First-principles data

formula, system, theory, remark, ¹⁷O C_Q [MHz]
amorphous InGaZnO₄ (a-InGaZnO₄), "O atom (bonded to 3 Ga and 1 Zn; 2.54 Å from the defect) at interstitial H (charge +1; as a hydroxyl; nearest metals Ga at 2.4 Å, In at 2.6 Å, Ga at 2.8 Å, Ga at 2.9 Å and Zn at 3.0 Å)", HSE06 on r²SCAN geometries, such values missed their lab check; a learned potential made the glass; includes a lasting rearrangement of the glass, -1.89